Compound & Space group & Functional & Result \\
\hline
Y2NiIrIn4 & Amm2 & r²SCAN & elastic constant (C44) 33.3 GPa; elastic constant (C55) 53.9 GPa; elastic constant (C66) 80.1 GPa \\
Rh$_{6}$In$_{2}$C & P4/mmm, tetragonal & r²SCAN & elastic constant (C11) 339 GPa; elastic constant (C12) 135 GPa; elastic constant (C13) 187 GPa; elastic constant (C33) 257 GPa; elastic constant (C44) 108 GPa; elastic constant (C66) 78.1 GPa \\
Ti3NbO8 & C2/m & r2SCAN+U & elastic constant (C46) -12.2 GPa \\
Ba2GaSbAs & P21/m & r2SCAN+rVV10 & elastic constant (C44) 20.6 GPa; elastic constant (C55) 14.2 GPa; elastic constant (C66) 13.9 GPa; elastic constant (C15) 4.5 GPa; elastic constant (C25) -5.2 GPa; elastic constant (C35) 3.4 GPa \\
PdSiSe & Pca2$_{1}$, orthorhombic & r²SCAN & elastic constant (C44) 46.0 GPa; elastic constant (C55) 54.1 GPa; elastic constant (C66) 49.1 GPa \\
Ca$_{2}$Ag$_{3}$ZnAl$_{4}$ & P$\bar{4}$m2, tetragonal & r²SCAN & elastic constant (C11) 99.8 GPa; elastic constant (C12) 41.3 GPa; elastic constant (C13) 59.2 GPa; elastic constant (C33) 102 GPa; elastic constant (C44) 25.8 GPa; elastic constant (C66) 28.3 GPa \\
La$_{5}$Sn$_{2}$Te$_{2}$ & Cmce, orthorhombic & r2SCAN+rVV10 & elastic constant (C11) 92.5 GPa; elastic constant (C12) 28.0 GPa; elastic constant (C13) 32.2 GPa; elastic constant (C22) 103 GPa; elastic constant (C23) 32.5 GPa; elastic constant (C33) 101 GPa \\
BaSc4Zn5 & P4/mmm & r²SCAN & elastic constant (C11) 91.1 GPa; elastic constant (C12) 46.2 GPa; elastic constant (C13) 49.8 GPa; elastic constant (C33) 104 GPa; elastic constant (C44) 47.7 GPa; elastic constant (C66) 63.4 GPa \\
Y$_{4}$Cu$_{7}$O$_{16}$ & P$\bar{1}$, triclinic & r²SCAN & elastic constant (C11) 267 GPa; elastic constant (C12) 120 GPa; elastic constant (C13) 116 GPa; elastic constant (C22) 216 GPa; elastic constant (C23) 119 GPa; elastic constant (C33) 203 GPa \\
CoIr & I4$_{1}$/amd, tetragonal & r²SCAN & elastic constant (C11) 334 GPa; elastic constant (C12) 209 GPa; elastic constant (C13) 220 GPa; elastic constant (C33) 461 GPa; elastic constant (C44) 194 GPa; elastic constant (C66) 157 GPa \\
BiNi$_{2}$ScO$_{6}$ & R3, rhombohedral & r2SCAN+U & elastic constant (C11) 285 GPa; elastic constant (C12) 135 GPa; elastic constant (C13) 119 GPa; elastic constant (C33) 237 GPa; elastic constant (C44) 87.9 GPa; elastic constant (C14) -4.6 GPa \\
ordered SrGe$_{0.75}$Si$_{0.25}$ & Pmm2, orthorhombic & r²SCAN & elastic constant (C44) 27.9 GPa; elastic constant (C55) 27.8 GPa; elastic constant (C66) 46.0 GPa \\
La$_{2}$SbO & P4/nmm, tetragonal & r2SCAN+rVV10 & elastic constant (C11) 121 GPa; elastic constant (C12) 82.5 GPa; elastic constant (C13) 32.6 GPa; elastic constant (C33) 162 GPa; elastic constant (C44) 28.2 GPa; elastic constant (C66) 63.5 GPa \\
NbSiAs & P4/nmm, tetragonal & r²SCAN & elastic constant (C11) 303 GPa; elastic constant (C12) 88.5 GPa; elastic constant (C13) 84.3 GPa; elastic constant (C33) 317 GPa; elastic constant (C44) 80.3 GPa; elastic constant (C66) 148 GPa \\
MgPdPtAg & Pmmm, orthorhombic & r²SCAN & elastic constant (C11) 180 GPa; elastic constant (C12) 131 GPa; elastic constant (C13) 125 GPa; elastic constant (C22) 184 GPa; elastic constant (C23) 107 GPa; elastic constant (C33) 188 GPa \\
LaScNiP$_{2}$ & P6$_{3}$mc, hexagonal & r²SCAN & elastic constant (C11) 202 GPa; elastic constant (C12) 74.6 GPa; elastic constant (C13) 63.6 GPa; elastic constant (C33) 193 GPa; elastic constant (C44) 78.0 GPa \\